Simulation summary

compound	case	method	remark	binding energy offset of the aluminum 2p3/2 photoemission peak from the substrate's own peak [eV]	initial-state contribution to the substrate-referenced aluminum 2p3/2 binding-energy shift [eV]
AlN(0001), with three F for every four top Al atoms	surface Al atom (bonded to F and 3 N; 1.8 Å below the adsorbate-free surface's top heavy atom; Al-F 1.66 Å, Al-N 1.88 to 1.91 Å) beside intact adsorbed Hf(NMe2)4, coverage 1.00 per nm²	r2SCAN ΔSCF on r2SCAN+rVV10 geometries	its lab check passed, but had no case like this; the slab has an unscreened polarization field; partly dissociated, with a bond stretched by over 18%; the slab's own field lowers the top's lines by roughly 0.55 eV against the substrate's; a bond of the surface opens	-0.39	-0.74